Calculated properties

We ran DFT-PBEsol on ZrZnPbAl in Pmmm (-0.8% biaxial strain in the (001) plane) and found that its electronic density of states near the Fermi level (within about 0.2 eV) is 0.437 states/eV per atom, its elastic strain energy is 0.974 meV per atom and its average of the two in-plane principal stresses (tension taken as positive) is -0.902 GPa.
When monoclinic BaTi2AlO6 in Cm (+2% uniaxial strain along [001], other dimensions held) is calculated with DFT-PBEsol, the electronic density of states near the Fermi level (within about 0.2 eV) is 0.313 states/eV per atom, the spin polarization around the Fermi energy is 80.28 %, the max. atomic spin moment m_s is 0.522 μB, the elastic strain energy is 4.353 meV per atom and the applied uniaxial stress (σ > 0 for tension) is 6.682 GPa.
When orthorhombic SrPdIrAl5 in Imm2 is calculated with r2SCAN+rVV10, the electronic density of states near the Fermi level (within about 0.2 eV) is 0.383 states/eV per atom.
We ran DFT-r2SCAN on tetragonal Y2Zn2Cd in P4/mbm (on the lattice of Y2Zn2In) (remark: doubtful) and found that its electronic density of states near the Fermi level (within about 0.2 eV) is 0.922 states/eV per atom.
When tetragonal UMn2Ge2 in I4/mmm (+3.6% biaxial strain in the (001) plane) is calculated with AM05, the electronic density of states near the Fermi level (within about 0.2 eV) is 2.180 states/eV per atom, the spin polarization around the Fermi energy is 45.96 % and the max. atomic spin moment m_s is 1.743 μB.
We ran SCAN on rhombohedral Y5P4Sb in R-3m and found that its electronic density of states near the Fermi level (within about 0.2 eV) is 0.139 states/eV per atom.
We ran DFT-PBEsol on tetragonal Ti2Mo5 in I4/mmm and found that its electronic density of states near the Fermi level (within about 0.2 eV) is 0.744 states/eV per atom, its isotropic shear modulus μ (Hill approximation) is 90.96 GPa, its Young's modulus E in the Hill approximation is 240.0 GPa, its second-order elastic constant C11 is 396.4 GPa, its second-order elastic constant C12 is 141.3 GPa and its second-order elastic constant C13 is 142.1 GPa.
We ran DFT-r2SCAN on Ti2Ir2In in P4/mbm and found that its electronic density of states near the Fermi level (within about 0.2 eV) is 0.649 states/eV per atom.
We ran DFT-r2SCAN on hexagonal MgAu5 in P-62m and found that its electronic density of states near the Fermi level (within about 0.2 eV) is 0.260 states/eV per atom.
We ran DFT-PBEsol on orthorhombic TaNi3 in Pmmn (+2% uniaxial strain along [100], other dimensions held) and found that its electronic density of states near the Fermi level (within about 0.2 eV) is 0.620 states/eV per atom, its elastic strain energy is 5.602 meV per atom and its applied uniaxial stress (σ > 0 for tension) is 7.602 GPa.
When tetragonal ScTa2Al4 in I4/mmm (on the lattice of ScTa2Ga4) is calculated with r2SCAN+D3(BJ)-ATM, the electronic density of states near the Fermi level (within about 0.2 eV) is 0.348 states/eV per atom.
We ran DFT-r2SCAN on orthorhombic FePt2Ni in Pmmm and found that its electronic density of states near the Fermi level (within about 0.2 eV) is 0.754 states/eV per atom, its mean magnitude of the group velocity on the Fermi surface is 3.868 10⁵ m/s, its spin polarization around the Fermi energy is -59.94 %, its max. atomic spin moment m_s is 3.385 μB and its orbital part of the moment on the most strongly magnetic element is 0.071 μB.
When tetragonal TaCo2Ga in P4/mmm is calculated with WC, the electronic density of states near the Fermi level (within about 0.2 eV) is 0.720 states/eV per atom, the mean magnitude of the group velocity on the Fermi surface is 2.844 10⁵ m/s, the spin polarization around the Fermi energy is 26.21 % and the max. atomic spin moment m_s is 0.671 μB.
When tetragonal Ga3N2As in I-4m2 is calculated with LAK, the electronic density of states near the Fermi level (within about 0.2 eV) is 0.061 states/eV per atom.
We ran SOGGA on cubic NbAg3 in Fm-3m and found that its electronic density of states near the Fermi level (within about 0.2 eV) is 0.431 states/eV per atom and its mean magnitude of the group velocity on the Fermi surface is 4.025 10⁵ m/s.
We ran DFT-PBEsol on tetragonal In2AlSb3 in I4/mmm (+3% uniaxial strain along [110]) and found that its electronic density of states near the Fermi level (within about 0.2 eV) is 0.587 states/eV per atom, its elastic strain energy is 6.804 meV per atom and its applied uniaxial stress (σ > 0 for tension) is 2.669 GPa.